Simulation summary

| formula | symmetry | system | theory | remark | result |
|---|---|---|---|---|---|
| Fe₄PtNi₃ | #12 | - | PBEsol | - | density of states N(E) averaged over approximately EF ± 0.2 eV 0.647 states/eV per atom; spin polarisation near the Fermi level -36.39 %; largest local spin magnetic moment μ_spin 2.641 μ_B |
| LuYAsSb | R3m | on the lattice of LaYAsSb | optB88-vdW | - | density of states N(E) averaged over approximately EF ± 0.2 eV 0.129 states/eV per atom |
| MgHf2Ni4Al | P-3m1 | +1% biaxial strain in the (10-10) plane, other dimensions held | r2SCAN | - | density of states N(E) averaged over approximately EF ± 0.2 eV 0.597 states/eV per atom; total energy per atom referenced to zero strain 2.787 meV atom⁻¹; mean biaxial stress (tension positive) 3.246 GPa |
| TiRu₂Ga | #225 | at the lattice parameters of TiCo₂Ga | GAM | - | density of states N(E) averaged over approximately EF ± 0.2 eV 0.860 states/eV per atom; avg. Fermi velocity vF 3.338 10⁵ m/s; modulus of rigidity (Hill average) 153.1 GPa; modulus of elasticity (Hill average) 401.9 GPa; elastic modulus C11 507.1 GPa; elastic modulus C12 281.9 GPa |
| Fe2MnPdNi4 | P4/mmm | - | PBEsol | - | density of states N(E) averaged over approximately EF ± 0.2 eV 1.053 states/eV per atom; spin polarisation near the Fermi level -10.85 %; largest local spin magnetic moment μ_spin 2.964 μ_B; magnetocrystalline anisotropy energy (positive for an easy axis) 0.040 meV atom⁻¹; magnetocrystalline anisotropy energy per unit volume (positive values favor an easy axis) 0.570 MJ/m³; orbital part of the moment on the most strongly magnetic element 0.062 μ_B |
| Ru₂NiAl₃ | #123 | - | rev-vdW-DF2+SOC | - | density of states N(E) averaged over approximately EF ± 0.2 eV 0.584 states/eV per atom |
| Al2Ga2N3As | P3m1 | - | HSE06 | - | density of states N(E) averaged over approximately EF ± 0.2 eV 0.070 states/eV per atom |
| Sb2GaP2As | I4mm | - | revTPSS | - | density of states N(E) averaged over approximately EF ± 0.2 eV 0.263 states/eV per atom |
| Pt₄Te | #114 | at the lattice parameters of Pt₄Se | HSE06 | doubtful: the average over energy may be far from the value at the Fermi level itself, and can even change the other way | density of states N(E) averaged over approximately EF ± 0.2 eV 0.263 states/eV per atom |
| Bi₂RuTiO₆ | #12 | pressurized to 4 GPa | r2SCAN | - | density of states N(E) averaged over approximately EF ± 0.2 eV 0.300 states/eV per atom |
| YSc₂Te₃ | #164 | - | LDA | - | density of states N(E) averaged over approximately EF ± 0.2 eV 0.735 states/eV per atom |
| La₂Ni₂Au | #65 | under biaxial strain of -0.8% in the (001) plane | r2SCAN | - | density of states N(E) averaged over approximately EF ± 0.2 eV 0.763 states/eV per atom; total energy per atom referenced to zero strain 0.943 meV atom⁻¹; mean biaxial stress (tension positive) -0.919 GPa |
| Pd₃CoPtNi₅ | #6 | - | r2SCAN | - | density of states N(E) averaged over approximately EF ± 0.2 eV 0.925 states/eV per atom; spin polarisation near the Fermi level -68.35 %; largest local spin magnetic moment μ_spin 2.028 μ_B |
| TaRh₂Co | #40 | at the lattice parameters of WRh₂Co | HSE12 | - | density of states N(E) averaged over approximately EF ± 0.2 eV 0.422 states/eV per atom |
| Cr₂Al | #140 | - | WC | - | density of states N(E) averaged over approximately EF ± 0.2 eV 1.127 states/eV per atom |
| Ti₂ZrSe₂Te₄ | #156 | under biaxial strain of +1.6% in the (0001) plane, other dimensions fixed | r2SCAN+rVV10 | - | density of states N(E) averaged over approximately EF ± 0.2 eV 0.526 states/eV per atom; total energy per atom referenced to zero strain 5.298 meV atom⁻¹; mean biaxial stress (tension positive) 1.862 GPa |
| Nb₂TaVGe₂ | #71 | at the lattice parameters of Hf₂TaVGe₂ | PBEsol | - | density of states N(E) averaged over approximately EF ± 0.2 eV 0.656 states/eV per atom |
| Sc₂Cu₂Ga | #127 | - | LDA | doubtful | density of states N(E) averaged over approximately EF ± 0.2 eV 0.752 states/eV per atom |
| PdAuSb₂ | #164 | pressurized to 4 GPa | LDA | - | density of states N(E) averaged over approximately EF ± 0.2 eV 0.415 states/eV per atom; avg. Fermi velocity vF 7.588 10⁵ m/s |
| NiCuSn₂ | #11 | - | PBEsol | - | density of states N(E) averaged over approximately EF ± 0.2 eV 0.374 states/eV per atom |
| Co3Pd | Imm2 | - | r2SCAN | - | density of states N(E) averaged over approximately EF ± 0.2 eV 0.802 states/eV per atom; avg. Fermi velocity vF 3.672 10⁵ m/s; spin polarisation near the Fermi level -69.81 %; largest local spin magnetic moment μ_spin 1.942 μ_B |
| Pd₂B | #58 | uniaxial strain ∥ [010]: -1.6% | r2SCAN | - | density of states N(E) averaged over approximately EF ± 0.2 eV 0.266 states/eV per atom; total energy per atom referenced to zero strain 0.770 meV atom⁻¹; uniaxial stress σ (positive in tension) -1.175 GPa |
| NbRuCoAl | #216 | - | WC | - | density of states N(E) averaged over approximately EF ± 0.2 eV 0.533 states/eV per atom; avg. Fermi velocity vF 2.862 10⁵ m/s; spin polarisation near the Fermi level 76.81 %; largest local spin magnetic moment μ_spin 0.842 μ_B |
| Sb | #229 | pressurized to 4 GPa | MN15-L | - | density of states N(E) averaged over approximately EF ± 0.2 eV 0.576 states/eV per atom; avg. Fermi velocity vF 15.35 10⁵ m/s |
| Mn₂N | #194 | - | HSE06 | - | density of states N(E) averaged over approximately EF ± 0.2 eV 0.472 states/eV per atom; modulus of rigidity (Hill average) 218.2 GPa; modulus of elasticity (Hill average) 531.9 GPa; elastic modulus C11 578.8 GPa; elastic modulus C12 155.5 GPa; elastic modulus C13 162.8 GPa |
| MoCl₃ | #221 | pressurized to 1.5 GPa | PBEsol | - | density of states N(E) averaged over approximately EF ± 0.2 eV 1.109 states/eV per atom; avg. Fermi velocity vF 4.120 10⁵ m/s |
| Mo₂CoNi₂Si₄ | #156 | - | r2SCAN | - | density of states N(E) averaged over approximately EF ± 0.2 eV 0.433 states/eV per atom |
| La2Rh4GaAl3 | P-4m2 | - | AM05 | - | density of states N(E) averaged over approximately EF ± 0.2 eV 0.547 states/eV per atom |
| Co₅CuAl₄ | #123 | - | LDA | - | density of states N(E) averaged over approximately EF ± 0.2 eV 0.741 states/eV per atom |
| ordered Lu₂Sn₀.₅Si₀.₅S | #119 | - | r2SCAN | - | density of states N(E) averaged over approximately EF ± 0.2 eV 0.163 states/eV per atom; modulus of rigidity (Hill average) 52.68 GPa; modulus of elasticity (Hill average) 128.4 GPa; elastic modulus C11 189.7 GPa; elastic modulus C12 22.23 GPa; elastic modulus C13 20.46 GPa |
| NbCo₄Pt | #216 | under biaxial strain of +1.5% in the (001) plane | PBEsol | - | density of states N(E) averaged over approximately EF ± 0.2 eV 1.676 states/eV per atom; spin polarisation near the Fermi level -66.54 %; largest local spin magnetic moment μ_spin 1.255 μ_B; magnetocrystalline anisotropy energy (positive for an easy axis) 0.096 meV atom⁻¹; magnetocrystalline anisotropy energy per unit volume (positive values favor an easy axis) 1.256 MJ/m³; orbital part of the moment on the most strongly magnetic element 0.058 μ_B |
| Co₂C | #58 | uniaxially strained by -2.25% along [100], zero transverse strain | r2SCAN | doubtful: the average over energy may be far from the value at the Fermi level itself, and can even change the other way | density of states N(E) averaged over approximately EF ± 0.2 eV 0.829 states/eV per atom |